First-principles data

C16H13ClO3S (space group P-1)
functional: r2SCAN+SOC
valence-band spin splitting: 0.00 meV
valence-band spin-splitting coefficient α: 0.00 eV Å
spin-splitting energy ΔE (CB): 0.00 meV
coefficient α of the linear-in-k spin splitting in the conduction band: 0.00 eV Å

Ta2Sr4O9 (space group P6_3/m)
functional: r2SCAN+SOC
valence-band spin splitting: 0.00 meV
valence-band spin-splitting coefficient α: 0.00 eV Å
spin-splitting energy ΔE (CB): 0.00 meV
coefficient α of the linear-in-k spin splitting in the conduction band: 0.00 eV Å

Ca2Sn (space group Pnma)
functional: r2SCAN+SOC
valence-band spin splitting: 0.00 meV
valence-band spin-splitting coefficient α: 0.00 eV Å
spin-splitting energy ΔE (CB): 0.00 meV
coefficient α of the linear-in-k spin splitting in the conduction band: 0.00 eV Å

CdBa2TeO6 (space group R-3)
functional: r2SCAN+SOC
valence-band spin splitting: 0.00 meV
valence-band spin-splitting coefficient α: 0.00 eV Å
spin-splitting energy ΔE (CB): 0.00 meV
coefficient α of the linear-in-k spin splitting in the conduction band: 0.00 eV Å

Sc3LaTe6 (space group P2_1/m)
functional: r2SCAN+SOC
valence-band spin splitting: 0.00 meV
valence-band spin-splitting coefficient α: 0.00 eV Å
spin-splitting energy ΔE (CB): 0.00 meV
coefficient α of the linear-in-k spin splitting in the conduction band: 0.00 eV Å

Nb4HfBa3O15 (space group P4bm)
functional: r2SCAN+SOC
valence-band spin splitting: 4 meV
spin-splitting energy ΔE (CB): 8 meV

InSeO4F (space group C2/m)
functional: r2SCAN+SOC
valence-band spin splitting: 0.00 meV
valence-band spin-splitting coefficient α: 0.00 eV Å
spin-splitting energy ΔE (CB): 0.00 meV
coefficient α of the linear-in-k spin splitting in the conduction band: 0.00 eV Å

C12H9FN2O (space group Cc)
functional: r2SCAN+SOC
valence-band spin splitting: 0.00 meV
spin-splitting energy ΔE (CB): 1 meV

RhCoTi2Li2Si2 (space group P-4m2)
functional: r2SCAN+SOC
valence-band spin splitting: 0.00 meV
spin-splitting energy ΔE (CB): 0.00 meV
coefficient α of the linear-in-k spin splitting in the conduction band: 0.09 eV Å

C10H10N2S6 (space group P-1)
functional: r2SCAN+SOC
valence-band spin splitting: 0.00 meV
valence-band spin-splitting coefficient α: 0.00 eV Å
spin-splitting energy ΔE (CB): 0.00 meV
coefficient α of the linear-in-k spin splitting in the conduction band: 0.00 eV Å

Cs2LiYB6H24 (space group Fm-3)
functional: r2SCAN+SOC
valence-band spin splitting: 0.00 meV
valence-band spin-splitting coefficient α: 0.00 eV Å
spin-orbit split-off energy of the conduction band: 0.035 eV
spin-splitting energy ΔE (CB): 0.00 meV
coefficient α of the linear-in-k spin splitting in the conduction band: 0.00 eV Å

Al2CuNaSe4 (space group I-42m)
functional: r2SCAN+SOC
valence-band spin splitting: 0.00 meV
valence-band spin-splitting coefficient α: 0.08 eV Å
spin-splitting energy ΔE (CB): 0.00 meV
coefficient α of the linear-in-k spin splitting in the conduction band: 0.06 eV Å

RaMg2Bi2 (space group P-3m1)
functional: r2SCAN+SOC
valence-band spin splitting: 0.00 meV
valence-band spin-splitting coefficient α: 0.00 eV Å
spin-splitting energy ΔE (CB): 0.00 meV
coefficient α of the linear-in-k spin splitting in the conduction band: 0.00 eV Å

Na3Cd2Cl7 (space group Cmc21)
functional: r2SCAN+SOC
valence-band spin splitting: 2 meV
spin-splitting energy ΔE (CB): 0.00 meV

C18H18BNO (space group P-1)
functional: r2SCAN+SOC
valence-band spin splitting: 0.00 meV
valence-band spin-splitting coefficient α: 0.00 eV Å
spin-splitting energy ΔE (CB): 0.00 meV
coefficient α of the linear-in-k spin splitting in the conduction band: 0.00 eV Å

C9H9ClO (space group Fdd2)
functional: r2SCAN+SOC
valence-band spin splitting: 0.00 meV
spin-splitting energy ΔE (CB): 0.00 meV

Cs2KLuSb2 (space group Ibam)
functional: r2SCAN+SOC
valence-band spin splitting: 0.00 meV
valence-band spin-splitting coefficient α: 0.00 eV Å
spin-splitting energy ΔE (CB): 0.00 meV
coefficient α of the linear-in-k spin splitting in the conduction band: 0.00 eV Å

rubidium permanganate (RbMnO4) (space group Pnma)
functional: r2SCAN+SOC
valence-band spin splitting: 0.00 meV
valence-band spin-splitting coefficient α: 0.00 eV Å
spin-splitting energy ΔE (CB): 0.00 meV
coefficient α of the linear-in-k spin splitting in the conduction band: 0.00 eV Å

SnMgSiO5 (space group C2/c)
functional: r2SCAN+SOC
valence-band spin splitting: 0.00 meV
valence-band spin-splitting coefficient α: 0.00 eV Å
spin-splitting energy ΔE (CB): 0.00 meV
coefficient α of the linear-in-k spin splitting in the conduction band: 0.00 eV Å

ZnBa3ON2 (space group P4/mmm)
functional: r2SCAN+SOC
valence-band spin splitting: 0.00 meV
valence-band spin-splitting coefficient α: 0.00 eV Å
spin-splitting energy ΔE (CB): 0.00 meV
coefficient α of the linear-in-k spin splitting in the conduction band: 0.00 eV Å

NaBa4CuO10C2 (space group I-42m)
functional: r2SCAN+SOC
valence-band spin splitting: 0.00 meV
spin-splitting energy ΔE (CB): 0.00 meV

CuSbOSe (space group Pmc21)
functional: r2SCAN+SOC
valence-band spin splitting: 0.00 meV
spin-splitting energy ΔE (CB): 5 meV
coefficient α of the linear-in-k spin splitting in the conduction band: 0.19 eV Å

Pb3Mg3TeO14P2 (space group P321)
functional: r2SCAN+SOC
valence-band spin splitting: 24 meV
spin-splitting energy ΔE (CB): 2 meV
coefficient α of the linear-in-k spin splitting in the conduction band: 0.12 eV Å

SnCa2SrH2 (space group Cmcm)
functional: r2SCAN+SOC
valence-band spin splitting: 0.00 meV
valence-band spin-splitting coefficient α: 0.00 eV Å
spin-splitting energy ΔE (CB): 0.00 meV
coefficient α of the linear-in-k spin splitting in the conduction band: 0.00 eV Å